First-principles data

[r²SCAN+rVV10] YB (R-3m, no. 166): crystallographic density Dx = 4.93 g/cm³, cohesion energy = 5.77 eV per atom, N(EF) = 0.458 per eV per atom
[r²SCANh] IrTaO4 (I41md, no. 109) (remark: without LO-TO splitting): highest-frequency Γ mode without LO–TO splitting = 860 cm-1
[DFT (r2SCAN)] Mg2AlTi9N12 (P-3m1): shear modulus of elasticity = 206 GPa, Young's modulus of elasticity = 494 GPa
[Boltzmann equation in PET-OMat, on a structure that the potential relaxed and DFT didn't] VOF (Pnma, no. 62), temperature: 300: relative weight of the Wigner coherence term in κ_lat at 300 K (BTE with an ML interatomic potential) = 7.80 %, four-phonon scattering fraction for heat-carrying phonons at 300 K (BTE, MLIP) = 5.8 %, mean free path above which phonons carry half of the heat at 300 K (Boltzmann transport, machine-learned potential) = 16.2 nm, lattice contribution to the a-axis thermal conductivity at 300 K (MLFF + BTE) = 5.72 W/m·K, phononic thermal conductivity κph parallel to the crystallographic b axis at 300 K from the BTE with a machine learning potential (MLP) = 16.71 W/m·K, c-axis κ_lat at 300 K from Boltzmann transport with a machine-learned force field = 6.04 W/m·K
[r²SCAN's bands fitted to HSE06's (with spin-orbit coupling)] Na6LaSb3 (Immm, no. 71): band-gap energy of the bands employed, from HSE06 with spin-orbit coupling (SOC) = 0.59 eV
[r²SCAN+D4, with independent particles] Hf5N4 (P-3m1, no. 164): imaginary refractive index k of the film at 193 nm = 1.48, optical constant n of the film at a wavelength of 193 nm = 2.35
[hybrid DFT (HSE06)] Mg6GeSe2S6 (Fm-3m): total magnetic moment per atom = 0.00 μB per atom
[r²SCAN+rVV10] SnBi2Sb2 (P3m1), no spin: volume per atom = 31.4 Å^3/atom
[a model fitted to full electron-phonon transport (PBEsol, on bands fitted to HSE06's, with spin-orbit coupling)] Hf2CO2 (P-3m1, no. 164), carriers: both: optimal orientation-averaged p-type S²σ from a model fitted to full e-ph matrix elements = 22 μW/(cm K²)
[DFT-PBEsol] Sc3As2Te (P-3m1, no. 164): total magnetic moment per atom = 0.00 μB per atom
[r²SCAN+rVV10] InMoS2 (R-3m, no. 166): energy relative to competing phases = 33 meV/atom, N(EF) = 0.21 per eV per atom
[r²SCAN+rVV10] (10-11) TlHg3Cd3GeAs3Se12 surface (R3, no. 146): γ_surf = 0.43 J m⁻²
[hybrid DFT (HSE06)] CsScSe2 (R-3m, no. 166): calculated Eg = 2.21 eV
[hybrid DFT (HSE06)] HfSe2S (P21/m, no. 11), carriers: electrons: me* (HSE06, lightest direction) = 0.10 m₀, HSE06 conduction-band effective mass in the heavy-mass direction = 4.41 m₀, assured HSE06 electron DOS effective mass = 1.08 m₀, electron Fermi-surface complexity factor calculated with the HSE06 hybrid functional = 7.7, assured Fermi surface complexity factor for electrons from HSE06 = 7.7, smallest HSE06 direct gap between the first and second conduction bands near the band edge = 0.14 eV
[DFT-PBEsol] NaRhPdSb (P4/nmm): crystallographic density Dx = 8.99 g/cm³, N(EF) = 0.38 per eV per atom
[DD-r²SCANH with spin-orbit coupling] NaAsP2S6 (P1, no. 1): calculated Eg = 2.92 eV